Simulation summary

With rev-vdW-DF2, we obtain for CH$_{2}$OH on Ru(0001) in the presence of preadsorbed EtCp (1.9 ligands/nm²) (1.59 nm² cell) (remark: this method missed its lab check on clean surfaces; the clean surface's cell may differ in width) a ΔE$_{ads}$ relative to the clean surface (positive = weaker adsorption) of 0.14 eV.